With r2SCAN, we obtain for Fe4MoPt in F-43m an absorptive part of the interband relative permittivity at 0.5 eV of 45, an absorptive part of the interband relative permittivity at 0.75 eV of 54, an absorptive part of the interband relative permittivity at 1 eV of 64, an absorptive part of the interband relative permittivity at 1.25 eV of 45, an absorptive part of the interband relative permittivity at 1.5 eV of 33 and an absorptive part of the interband relative permittivity at 2 eV of 30. Calculations on Mg3PtRh2 in P4/mmm with r2SCAN yield an absorptive part of the interband relative permittivity at 3 eV of 7.8 and an absorptive part of the interband relative permittivity at 5 eV of 5.1. Calculations on La6Ru2PtCl3 in C2/m with r²SCAN+rVV10 yield an absorptive part of the interband relative permittivity at 3 eV of 13 and an absorptive part of the interband relative permittivity at 5 eV of 8.2. Calculations on Ge3Te4 in C2/m with r²SCAN+rVV10 yield an absorptive part of the interband relative permittivity at 3 eV of 26 and an absorptive part of the interband relative permittivity at 5 eV of 8.4. Calculations on Mg2PtZr in Cmcm with r2SCAN yield an absorptive part of the interband relative permittivity at 0.5 eV of 63, an absorptive part of the interband relative permittivity at 0.75 eV of 49, an absorptive part of the interband relative permittivity at 1 eV of 35, an absorptive part of the interband relative permittivity at 1.25 eV of 29, an absorptive part of the interband relative permittivity at 1.5 eV of 22 and an absorptive part of the interband relative permittivity at 2 eV of 13. With r2SCAN, we obtain for AgAu6Bi in P4/mmm an absorptive part of the interband relative permittivity at 0.5 eV of 88, an absorptive part of the interband relative permittivity at 0.75 eV of 72, an absorptive part of the interband relative permittivity at 1 eV of 62, an absorptive part of the interband relative permittivity at 1.25 eV of 33, an absorptive part of the interband relative permittivity at 1.5 eV of 27 and an absorptive part of the interband relative permittivity at 2 eV of 15. With r2SCAN, we obtain for Sr2Rh2Zn3 in C2/m an absorptive part of the interband relative permittivity at 0.5 eV of 90, an absorptive part of the interband relative permittivity at 0.75 eV of 50, an absorptive part of the interband relative permittivity at 1 eV of 26, an absorptive part of the interband relative permittivity at 1.25 eV of 20, an absorptive part of the interband relative permittivity at 1.5 eV of 16 and an absorptive part of the interband relative permittivity at 2 eV of 11. Calculations on HfPd12Sn3 in P4/mmm with r2SCAN yield an absorptive part of the interband relative permittivity at 3 eV of 13 and an absorptive part of the interband relative permittivity at 5 eV of 6.9. With r2SCAN, we obtain for CuPd2Zn8 in P-1 an absorptive part of the interband relative permittivity at 0.5 eV of 82, an absorptive part of the interband relative permittivity at 0.75 eV of 45, an absorptive part of the interband relative permittivity at 1 eV of 30, an absorptive part of the interband relative permittivity at 1.25 eV of 19, an absorptive part of the interband relative permittivity at 1.5 eV of 12 and an absorptive part of the interband relative permittivity at 2 eV of 15. Calculations on AsPtSc in P-62m with r2SCAN yield an absorptive part of the interband relative permittivity at 0.5 eV of 34, an absorptive part of the interband relative permittivity at 0.75 eV of 17, an absorptive part of the interband relative permittivity at 1 eV of 20, an absorptive part of the interband relative permittivity at 1.25 eV of 26, an absorptive part of the interband relative permittivity at 1.5 eV of 23 and an absorptive part of the interband relative permittivity at 2 eV of 19. With r2SCAN, we obtain for Rh2SiZr in Cmcm an absorptive part of the interband relative permittivity at 0.5 eV of 37, an absorptive part of the interband relative permittivity at 0.75 eV of 34, an absorptive part of the interband relative permittivity at 1 eV of 31, an absorptive part of the interband relative permittivity at 1.25 eV of 31, an absorptive part of the interband relative permittivity at 1.5 eV of 27 and an absorptive part of the interband relative permittivity at 2 eV of 25. With r2SCAN, we obtain for AlMg3Zn in C2/m an absorptive part of the interband relative permittivity at 0.5 eV of 105, an absorptive part of the interband relative permittivity at 0.75 eV of 75, an absorptive part of the interband relative permittivity at 1 eV of 45, an absorptive part of the interband relative permittivity at 1.25 eV of 41, an absorptive part of the interband relative permittivity at 1.5 eV of 35 and an absorptive part of the interband relative permittivity at 2 eV of 31. With r²SCAN+rVV10, we obtain for AgInS2 in Pmn21 an absorptive part of the interband relative permittivity at 0.5 eV of 2.4, an absorptive part of the interband relative permittivity at 0.75 eV of 1.4, an absorptive part of the interband relative permittivity at 1 eV of 2.0, an absorptive part of the interband relative permittivity at 1.25 eV of 2.6, an absorptive part of the interband relative permittivity at 1.5 eV of 3.1 and an absorptive part of the interband relative permittivity at 2 eV of 3.4. With r2SCAN, we obtain for AsNb2P in Imm2 an absorptive part of the interband relative permittivity at 3 eV of 16 and an absorptive part of the interband relative permittivity at 5 eV of 14. With r2SCAN, we obtain for AsCa2PPt6 in Pmmn an absorptive part of the interband relative permittivity at 3 eV of 10 and an absorptive part of the interband relative permittivity at 5 eV of 5.8. With r2SCAN, we obtain for BaIn2Sn9 in R-3m an absorptive part of the interband relative permittivity at 3 eV of 13 and an absorptive part of the interband relative permittivity at 5 eV of 2.6. Calculations on Al20LaTi2 in Fd-3m with r2SCAN yield an absorptive part of the interband relative permittivity at 3 eV of 16 and an absorptive part of the interband relative permittivity at 5 eV of 8.3. With r2SCAN, we obtain for IrNi2Pd in R-3m an absorptive part of the interband relative permittivity at 0.5 eV of 145, an absorptive part of the interband relative permittivity at 0.75 eV of 106, an absorptive part of the interband relative permittivity at 1 eV of 68, an absorptive part of the interband relative permittivity at 1.25 eV of 42, an absorptive part of the interband relative permittivity at 1.5 eV of 36 and an absorptive part of the interband relative permittivity at 2 eV of 24. With r2SCAN, we obtain for Ag4Ca3Ga4 in Immm an absorptive part of the interband relative permittivity at 3 eV of 5.0 and an absorptive part of the interband relative permittivity at 5 eV of 5.3. With r2SCAN, we obtain for Pt5CuZn4 in P4/mmm an absorptive part of the interband relative permittivity at 3 eV of 10 and an absorptive part of the interband relative permittivity at 5 eV of 5.9. With r²SCAN+rVV10, we obtain for Te3Ti in Cmcm an absorptive part of the interband relative permittivity at 3 eV of 17 and an absorptive part of the interband relative permittivity at 5 eV of 5.0. With r2SCAN, we obtain for GaRh2Si in P4/mmm an absorptive part of the interband relative permittivity at 0.5 eV of 30, an absorptive part of the interband relative permittivity at 0.75 eV of 59, an absorptive part of the interband relative permittivity at 1 eV of 30, an absorptive part of the interband relative permittivity at 1.25 eV of 21, an absorptive part of the interband relative permittivity at 1.5 eV of 22 and an absorptive part of the interband relative permittivity at 2 eV of 16. Calculations on Ag6Ga3La2 in P-62m with r2SCAN yield an absorptive part of the interband relative permittivity at 0.5 eV of 63, an absorptive part of the interband relative permittivity at 0.75 eV of 65, an absorptive part of the interband relative permittivity at 1 eV of 43, an absorptive part of the interband relative permittivity at 1.25 eV of 40, an absorptive part of the interband relative permittivity at 1.5 eV of 28 and an absorptive part of the interband relative permittivity at 2 eV of 14. With r2SCAN, we obtain for CaPRu2Si in I4mm an absorptive part of the interband relative permittivity at 3 eV of 8.7 and an absorptive part of the interband relative permittivity at 5 eV of 8.6.